DFT results

H migration in the +1 charge state along the Si⁰-Si²⁺-O path at the Si(001)/SiO2 interface (model B, entry 20, Si-Si bond length 2.36 Å, Si-O-Si bond angle 142°) | r2SCAN (VASP, on a learned potential's structure) | E_form vs. the atom in crystalline Si and a host of equal charge -1.17 eV | energy after the jump minus energy before 0.247 eV | activation barrier E_a for the diffusion jump 1.67 eV
boron diffusion via the Si⁰–Si²⁺–O pathway at the SiO2/Si(110) interface (model E, entry 21, d(Si–Si) = 2.37 Å, ∠Si–O–Si = 134°, charge q = +1) | PET-MAD (a learned potential) | E_form vs. the atom in crystalline Si and a host of equal charge 2.02 eV | energy after the jump minus energy before 0.984 eV